{"compound": "MnFeGe", "space_group": "Pnma", "method": "r²SCAN", "plasma frequency [eV]": 3.72, "square root of the mean-square Fermi velocity [×10⁵ m/s]": 3.76, "ρλ [×10⁻¹⁶ Ω m²]": 15.2, "lowest free-carrier plasma energy [eV]": 3.47, "maximum plasma frequency [eV]": 4.01, "resistivity–mean free path product along the best axis [×10⁻¹⁶ Ω m²]": 14.7}
{"compound": "AgAuCd2", "space_group": "Fm-3m", "method": "r²SCAN", "plasma frequency [eV]": 8.75, "square root of the mean-square Fermi velocity [×10⁵ m/s]": 15.0, "ρλ [×10⁻¹⁶ Ω m²]": 9.66}
{"compound": "La3Au2N", "space_group": "C2/c", "method": "r²SCAN", "plasma frequency [eV]": 1.95, "square root of the mean-square Fermi velocity [×10⁵ m/s]": 2.52, "ρλ [×10⁻¹⁶ Ω m²]": 36.3, "lowest free-carrier plasma energy [eV]": 1.76, "maximum plasma frequency [eV]": 2.06, "resistivity–mean free path product along the best axis [×10⁻¹⁶ Ω m²]": 31.2}
{"compound": "La3Ag2Ga", "space_group": "P-3m1", "method": "r²SCAN", "plasma frequency [eV]": 2.73, "square root of the mean-square Fermi velocity [×10⁵ m/s]": 3.07, "ρλ [×10⁻¹⁶ Ω m²]": 23.2, "lowest free-carrier plasma energy [eV]": 2.59, "maximum plasma frequency [eV]": 2.79, "resistivity–mean free path product along the best axis [×10⁻¹⁶ Ω m²]": 22.5}
{"compound": "Ca2MgSn2", "space_group": "P4/mbm", "method": "r²SCAN", "plasma frequency [eV]": 2.61, "square root of the mean-square Fermi velocity [×10⁵ m/s]": 4.80, "ρλ [×10⁻¹⁶ Ω m²]": 38.7, "lowest free-carrier plasma energy [eV]": 2.42, "maximum plasma frequency [eV]": 2.70, "resistivity–mean free path product along the best axis [×10⁻¹⁶ Ω m²]": 34.9}
{"compound": "MgIn2Ga6", "space_group": "#191", "method": "r²SCAN", "plasma frequency [eV]": 8.34, "square root of the mean-square Fermi velocity [×10⁵ m/s]": 11.0, "ρλ [×10⁻¹⁶ Ω m²]": 8.42, "lowest free-carrier plasma energy [eV]": 8.13, "maximum plasma frequency [eV]": 8.74, "resistivity–mean free path product along the best axis [×10⁻¹⁶ Ω m²]": 7.77}
{"compound": "Mn3CoAs2", "space_group": "#115", "method": "r²SCAN", "plasma frequency [eV]": 2.20, "square root of the mean-square Fermi velocity [×10⁵ m/s]": 3.08, "ρλ [×10⁻¹⁶ Ω m²]": 32.8, "lowest free-carrier plasma energy [eV]": 0.69, "maximum plasma frequency [eV]": 2.64, "resistivity–mean free path product along the best axis [×10⁻¹⁶ Ω m²]": 23.0}
{"compound": "Mn3FePt12", "space_group": "#123", "method": "r²SCAN", "plasma frequency [eV]": 5.15, "square root of the mean-square Fermi velocity [×10⁵ m/s]": 4.73, "ρλ [×10⁻¹⁶ Ω m²]": 9.95, "lowest free-carrier plasma energy [eV]": 4.90, "maximum plasma frequency [eV]": 5.27, "resistivity–mean free path product along the best axis [×10⁻¹⁶ Ω m²]": 9.56}
{"compound": "AgAl7", "space_group": "R-3m", "method": "r²SCAN", "plasma frequency [eV]": 8.79, "square root of the mean-square Fermi velocity [×10⁵ m/s]": 12.1, "ρλ [×10⁻¹⁶ Ω m²]": 8.22, "lowest free-carrier plasma energy [eV]": 8.30, "maximum plasma frequency [eV]": 9.02, "resistivity–mean free path product along the best axis [×10⁻¹⁶ Ω m²]": 7.71}
{"compound": "Ru3Rh13", "space_group": "Amm2", "method": "r²SCAN", "plasma frequency [eV]": 7.13, "square root of the mean-square Fermi velocity [×10⁵ m/s]": 4.85, "ρλ [×10⁻¹⁶ Ω m²]": 5.07, "lowest free-carrier plasma energy [eV]": 6.66, "maximum plasma frequency [eV]": 7.43, "resistivity–mean free path product along the best axis [×10⁻¹⁶ Ω m²]": 4.75}
{"compound": "TiMnGa4", "space_group": "#123", "method": "r²SCAN", "plasma frequency [eV]": 1.20, "square root of the mean-square Fermi velocity [×10⁵ m/s]": 2.62, "ρλ [×10⁻¹⁶ Ω m²]": 105, "lowest free-carrier plasma energy [eV]": 1.06, "maximum plasma frequency [eV]": 1.44, "resistivity–mean free path product along the best axis [×10⁻¹⁶ Ω m²]": 105}
{"compound": "Ca2Ir5Si4", "space_group": "#69", "method": "r²SCAN", "plasma frequency [eV]": 4.01, "square root of the mean-square Fermi velocity [×10⁵ m/s]": 5.06, "ρλ [×10⁻¹⁶ Ω m²]": 17.5, "lowest free-carrier plasma energy [eV]": 2.02, "maximum plasma frequency [eV]": 5.79, "resistivity–mean free path product along the best axis [×10⁻¹⁶ Ω m²]": 9.75}
{"compound": "Sr2Cu3AuGa4", "space_group": "#115", "method": "r²SCAN", "plasma frequency [eV]": 5.44, "square root of the mean-square Fermi velocity [×10⁵ m/s]": 7.18, "ρλ [×10⁻¹⁶ Ω m²]": 12.4, "lowest free-carrier plasma energy [eV]": 3.93, "maximum plasma frequency [eV]": 6.05, "resistivity–mean free path product along the best axis [×10⁻¹⁶ Ω m²]": 9.74}
{"compound": "V5W3", "space_group": "#65", "method": "r²SCAN", "plasma frequency [eV]": 6.81, "square root of the mean-square Fermi velocity [×10⁵ m/s]": 4.87, "ρλ [×10⁻¹⁶ Ω m²]": 5.61, "lowest free-carrier plasma energy [eV]": 6.67, "maximum plasma frequency [eV]": 6.88, "resistivity–mean free path product along the best axis [×10⁻¹⁶ Ω m²]": 5.27}
{"compound": "WMo7", "space_group": "#166", "method": "r²SCAN", "plasma frequency [eV]": 7.39, "square root of the mean-square Fermi velocity [×10⁵ m/s]": 7.98, "ρλ [×10⁻¹⁶ Ω m²]": 8.00, "lowest free-carrier plasma energy [eV]": 7.38, "maximum plasma frequency [eV]": 7.41, "resistivity–mean free path product along the best axis [×10⁻¹⁶ Ω m²]": 7.93}
{"compound": "Mg6Ir2Zn", "space_group": "P42/mnm", "method": "r²SCAN", "plasma frequency [eV]": 3.84, "square root of the mean-square Fermi velocity [×10⁵ m/s]": 5.68, "ρλ [×10⁻¹⁶ Ω m²]": 20.2, "lowest free-carrier plasma energy [eV]": 3.37, "maximum plasma frequency [eV]": 4.64, "resistivity–mean free path product along the best axis [×10⁻¹⁶ Ω m²]": 14.6}
{"compound": "TaW7", "space_group": "#123", "method": "r²SCAN", "plasma frequency [eV]": 6.21, "square root of the mean-square Fermi velocity [×10⁵ m/s]": 8.81, "ρλ [×10⁻¹⁶ Ω m²]": 12.7, "lowest free-carrier plasma energy [eV]": 6.17, "maximum plasma frequency [eV]": 6.23, "resistivity–mean free path product along the best axis [×10⁻¹⁶ Ω m²]": 12.5}
{"compound": "Ca2In3Bi3", "space_group": "Pmmm", "method": "r²SCAN+rVV10", "plasma frequency [eV]": 5.72, "square root of the mean-square Fermi velocity [×10⁵ m/s]": 9.27, "ρλ [×10⁻¹⁶ Ω m²]": 14.8, "lowest free-carrier plasma energy [eV]": 4.91, "maximum plasma frequency [eV]": 6.29, "resistivity–mean free path product along the best axis [×10⁻¹⁶ Ω m²]": 12.8}
{"compound": "BaRh2Sn2", "space_group": "#129", "method": "r²SCAN", "plasma frequency [eV]": 3.37, "square root of the mean-square Fermi velocity [×10⁵ m/s]": 3.96, "ρλ [×10⁻¹⁶ Ω m²]": 18.7, "lowest free-carrier plasma energy [eV]": 1.75, "maximum plasma frequency [eV]": 3.94, "resistivity–mean free path product along the best axis [×10⁻¹⁶ Ω m²]": 13.5}
{"compound": "YSc2Ir9", "space_group": "#166", "method": "r²SCAN", "plasma frequency [eV]": 3.11, "square root of the mean-square Fermi velocity [×10⁵ m/s]": 2.35, "ρλ [×10⁻¹⁶ Ω m²]": 13.2, "lowest free-carrier plasma energy [eV]": 3.00, "maximum plasma frequency [eV]": 3.32, "resistivity–mean free path product along the best axis [×10⁻¹⁶ Ω m²]": 12.4}
{"compound": "ScZr2InN", "space_group": "#123", "method": "r²SCAN", "plasma frequency [eV]": 3.38, "square root of the mean-square Fermi velocity [×10⁵ m/s]": 3.73, "ρλ [×10⁻¹⁶ Ω m²]": 17.1, "lowest free-carrier plasma energy [eV]": 3.13, "maximum plasma frequency [eV]": 3.83, "resistivity–mean free path product along the best axis [×10⁻¹⁶ Ω m²]": 13.3}
{"compound": "LaInGe2", "space_group": "#123", "method": "r²SCAN", "plasma frequency [eV]": 7.07, "square root of the mean-square Fermi velocity [×10⁵ m/s]": 9.97, "ρλ [×10⁻¹⁶ Ω m²]": 10.4, "lowest free-carrier plasma energy [eV]": 6.69, "maximum plasma frequency [eV]": 7.26, "resistivity–mean free path product along the best axis [×10⁻¹⁶ Ω m²]": 9.87}
{"compound": "Co3Ge", "space_group": "Cmcm", "method": "r²SCAN", "plasma frequency [eV]": 5.19, "square root of the mean-square Fermi velocity [×10⁵ m/s]": 4.62, "ρλ [×10⁻¹⁶ Ω m²]": 10.4, "lowest free-carrier plasma energy [eV]": 4.61, "maximum plasma frequency [eV]": 5.87, "resistivity–mean free path product along the best axis [×10⁻¹⁶ Ω m²]": 6.97}
{"compound": "Hf2Ru5SiB2", "space_group": "#127", "method": "r²SCAN", "plasma frequency [eV]": 3.44, "square root of the mean-square Fermi velocity [×10⁵ m/s]": 4.02, "ρλ [×10⁻¹⁶ Ω m²]": 19.2, "lowest free-carrier plasma energy [eV]": 2.23, "maximum plasma frequency [eV]": 5.05, "resistivity–mean free path product along the best axis [×10⁻¹⁶ Ω m²]": 10.0}
{"compound": "Dy3Cu4Ge4", "space_group": "#71", "method": "r²SCAN", "plasma frequency [eV]": 3.20, "square root of the mean-square Fermi velocity [×10⁵ m/s]": 6.11, "ρλ [×10⁻¹⁶ Ω m²]": 30.9, "lowest free-carrier plasma energy [eV]": 2.54, "maximum plasma frequency [eV]": 3.91, "resistivity–mean free path product along the best axis [×10⁻¹⁶ Ω m²]": 22.3}
{"compound": "KAg2MoCl8", "space_group": "#2", "method": "r²SCAN+U+rVV10", "plasma frequency [eV]": 0.40, "square root of the mean-square Fermi velocity [×10⁵ m/s]": 1.36, "ρλ [×10⁻¹⁶ Ω m²]": 481, "lowest free-carrier plasma energy [eV]": 0.16, "maximum plasma frequency [eV]": 0.58, "resistivity–mean free path product along the best axis [×10⁻¹⁶ Ω m²]": 245}
{"compound": "Sc6PdIn2", "space_group": "P-62m", "method": "r²SCAN", "plasma frequency [eV]": 2.88, "square root of the mean-square Fermi velocity [×10⁵ m/s]": 3.25, "ρλ [×10⁻¹⁶ Ω m²]": 22.9, "lowest free-carrier plasma energy [eV]": 1.48, "maximum plasma frequency [eV]": 4.52, "resistivity–mean free path product along the best axis [×10⁻¹⁶ Ω m²]": 10.1}
{"compound": "NiRu3P4", "space_group": "Pm", "method": "r²SCAN", "plasma frequency [eV]": 2.97, "square root of the mean-square Fermi velocity [×10⁵ m/s]": 4.06, "ρλ [×10⁻¹⁶ Ω m²]": 24.3, "lowest free-carrier plasma energy [eV]": 2.40, "maximum plasma frequency [eV]": 3.64, "resistivity–mean free path product along the best axis [×10⁻¹⁶ Ω m²]": 14.3}
{"compound": "Sc2CoNi", "space_group": "#123", "method": "r²SCAN", "plasma frequency [eV]": 5.26, "square root of the mean-square Fermi velocity [×10⁵ m/s]": 6.43, "ρλ [×10⁻¹⁶ Ω m²]": 11.6, "lowest free-carrier plasma energy [eV]": 5.04, "maximum plasma frequency [eV]": 5.68, "resistivity–mean free path product along the best axis [×10⁻¹⁶ Ω m²]": 9.49}
{"compound": "Ca2Sc4Bi3O2", "space_group": "#139", "method": "r²SCAN", "plasma frequency [eV]": 1.95, "square root of the mean-square Fermi velocity [×10⁵ m/s]": 3.21, "ρλ [×10⁻¹⁶ Ω m²]": 45.0, "lowest free-carrier plasma energy [eV]": 0.56, "maximum plasma frequency [eV]": 2.35, "resistivity–mean free path product along the best axis [×10⁻¹⁶ Ω m²]": 30.9}
{"compound": "Tm2OsB6", "space_group": "#55", "method": "r²SCAN", "plasma frequency [eV]": 1.70, "square root of the mean-square Fermi velocity [×10⁵ m/s]": 4.07, "ρλ [×10⁻¹⁶ Ω m²]": 74.3, "lowest free-carrier plasma energy [eV]": 1.20, "maximum plasma frequency [eV]": 1.95, "resistivity–mean free path product along the best axis [×10⁻¹⁶ Ω m²]": 60.2}
{"compound": "HoRuGe", "space_group": "#62", "method": "r²SCAN", "plasma frequency [eV]": 3.00, "square root of the mean-square Fermi velocity [×10⁵ m/s]": 2.85, "ρλ [×10⁻¹⁶ Ω m²]": 16.9, "lowest free-carrier plasma energy [eV]": 2.19, "maximum plasma frequency [eV]": 3.75, "resistivity–mean free path product along the best axis [×10⁻¹⁶ Ω m²]": 11.8}